First-principles data

Ti(CH<sub>3</sub>)Cl<sub>3</sub> + SiCl<sub>2</sub> → Ti(SiCl<sub>2</sub>CH<sub>3</sub>)Cl<sub>3</sub> (insertion, gas phase) / ωB97M-V//ωB97X-D3(BJ) (remark: this method missed its lab check on transition metals' reaction enthalpies) / molar reaction enthalpy Δ<sub>r</sub>H at T = 298 K: -147.7 kJ mol⁻¹ / Gibbs free energy of reaction at 100 °C and 1 bar: -83.2 kJ mol⁻¹ / Gibbs free energy of reaction at 200 °C and 1 bar: -64.2 kJ mol⁻¹ / Gibbs free energy of reaction at 300 °C and 1 bar: -45.1 kJ mol⁻¹ / Gibbs free energy of reaction at 400 °C and 1 bar: -25.8 kJ mol⁻¹
WOF<sub>4</sub> + AlI<sub>3</sub> → WOF<sub>3</sub>I + AlFI<sub>2</sub> (gas-phase ligand exchange) / PBE0-D3(BJ)//ωB97X-D3(BJ) (remark: not checked against measurements) / molar reaction enthalpy Δ<sub>r</sub>H at T = 298 K: 7.8 kJ mol⁻¹